r²SCAN run on tetragonal CaLaPd₅Sn₂ (No. 123) finished: average Bader charge of Ca = 1.47 e, average Bader charge of La = 1.52 e, average Bader charge of Pd = -0.61 e, average Bader charge of Sn = 0.04 e
r²SCAN+rVV10 run on monoclinic Fr₂Hg₃I₈ (No. 8) finished: average Bader charge of Fr = 0.84 e, average Bader charge of Hg = 0.41 e, average Bader charge of I = -0.36 e
r²SCAN+rVV10 run on tetragonal PbCdSnCl₆ (No. 102) finished: distance to the convex hull = 70 meV per atom, cohesion energy = 3.05 eV per atom, density ρ = 4.06 g/cm³, DFT+SOC formation energy = -1.261 eV per atom
r²SCAN run on monoclinic AuSiAs (No. 5) finished: volume per atom = 20.7 Å3/atom
r²SCAN run on hexagonal MnNb₄S₈ (No. 194) finished: volume-normalized absorption cross section of a small nanosphere in water (400–700 nm) = 6.9 μm²/μm³, volume-normalized absorption cross section of a small nanosphere in water (700–1350 nm) = 2.9 μm²/μm³
r²SCAN run on Rb3AlF6 (C2/m) finished: density of states effective mass for electrons = 0.50 m₀, effective density of states in the conduction band at room temperature = 9e+18 per cm³, spacing of the two lowest CBs = 2.24 eV, m_h* = 25 m₀, m_dh* = 15 m₀, effective DOS N_v (T = 300 K) = 1.5e+21 per cm³
r²SCAN+rVV10 run on YTeSe (Immm) finished: Re ε_r at 633 nm wavelength = 4.7, imaginary relative permittivity (2nk) at 633 nm = 1.3
r²SCAN run on tetragonal CrPd₁₅In₄ (No. 123) finished: electron occupation of the 3d subshell per chromium atom = 4.8, Cr 3d-band center vs. E_F (occupied states) = -1.84 eV, electron occupation of the 4d subshell per palladium atom = 9.3, Pd 4d-band center vs. E_F (occupied states) = -2.55 eV, electron occupation of the 5s subshell per indium atom = 1.1, In 5s-band center vs. E_F (occupied states) = -6.00 eV